Computed values

According to PET-MAD-S 1.6 (machine-learned potential), Sb substituting for W (site 3 of 3) in W3MoS2Te6 in Pmm2 (1 in 6) (remark: doubtful: it includes the strain energy of another functional's geometry) has a substitution energy of 2.3 eV.

At the HSE06 level, a Ge-for-Ga substitution (GeGa) in HfFeCoGa in F-43m, cubic (1 in 8) shows a substitution energy of 0.8 eV.

According to r²SCAN, Ge substituting for Sn (site 2 of 2) in SnSi3 in P3m1 (1 in 8) has a substitution energy of -0.4 eV.

At the SOGGA level, a K-for-Ba substitution (KBa) (10-fold site) in BaIrO3 in C2/c, monoclinic (1 in 6) (remark: doubtful: it includes the strain energy of another functional's geometry) shows a substitution energy of 3.0 eV.

At the r²SCAN level, a S-for-N substitution (SN) (site 2 of 2) in TaCrN in P31m, trigonal (1 in 9) shows a substitution energy of 0.9 eV.

At the r²SCAN level, a Na-for-Li substitution (NaLi) in ordered K0.5Li0.5CuBr2 in I222, orthorhombic (1 in 4) shows a substitution energy of 0.1 eV.

At the HSE06 level, S substituting for O (site 1 of 3) in ScAg3As2O8 in C2/m (1 in 16) shows a substitution energy of 2.8 eV.

According to r²SCAN, a Ge-for-Ga substitution (GeGa) in Ir2ZnGa in Fm-3m, cubic (1 in 8) has a substitution energy of 0.4 eV.

According to vdW-DF-C09, a Ta-for-Ti substitution (TaTi) in Ti2Co3Al in Cmmm, orthorhombic (1 in 8) (remark: doubtful: it includes the strain energy of another functional's geometry) has a substitution energy of 0.8 eV.

At the AM05 level, a P-for-Se substitution (PSe) (5-fold site) in SrYAgSe3 in Cmcm, orthorhombic (1 in 18) (remark: doubtful: it includes the strain energy of another functional's geometry) shows a substitution energy of 2.3 eV.

According to r2SCAN+D3(BJ), Hf substituting for Ti in Zr2TiGeO8 in C222 (1 in 4) (remark: doubtful: it includes the strain energy of another functional's geometry) has a substitution energy of -1.4 eV.

According to r2SCAN+rVV10+SOC, an In-for-Si substitution (InSi) in YCuSi in P4/nmm, tetragonal (1 in 8) has a substitution energy of 1.0 eV.